First-principles data

| Crystal | Symmetry | Case | Theory | Remark | Mean density of states in a window of roughly ±0.2 eV centred on EF [states/eV per atom] |
|---|---|---|---|---|---|
| Au2Al2C3 | R3m, no. 160 | at p = 4.5 GPa | PBEsol | doubtful: the average over energy may be far from the value at the Fermi level itself, and can even change the other way | 0.413 |
| TiZrCN | P4mm | - | r2SCAN | - | 0.244 |